According to rev-vdW-DF2, Al(CH3CH(CH2)CH3)3 adsorbed on Al/Ni-terminated NiAl(110) precovered with 3.0 (Cp) per nm² (1.64 nm² cell) (remark: this method missed its lab check on clean surfaces; it may split as it lands) has a binding energy to the surface (negative if bound) of -1.06 eV.